Computed values

At the PBE0-D3(BJ)//ωB97X-D3(BJ) level, the gas-phase dissociative ionization e⁻ + WF6(PMe3) → WF5(PMe3) + F⁺ + 2 e⁻ (remark: not checked against measurements) shows a thermochemical threshold energy at 0 K of 21.34 eV.

At the PBE0-D3(BJ)//ωB97X-D3(BJ) level, the gas-phase dissociative ionization e⁻ + SnMe3 → SnMe2 + CH3⁺ + 2 e⁻ (remark: not checked against measurements) shows a thermochemical threshold energy at 0 K of 11.68 eV.